{"compound": "bare Ru(0001)", "system": "surface Ru atom (bonded to 9 Ru, and to 2 C of the adsorbate; level with the adsorbate-free surface's top heavy atom) beside intact adsorbed benzotriazole, coverage 0.99 per nm²", "method": "PBEsol ΔSCF on r2SCAN+rVV10 geometries", "remark": "its lab check passed, but had no case like this", "binding energy of the Ru 3d5/2 photoemission line (zero at the Fermi level, calibrated using one measured line) [eV]": 279.71, "Ru 3d5/2 CLS relative to the substrate component [eV]": -0.28}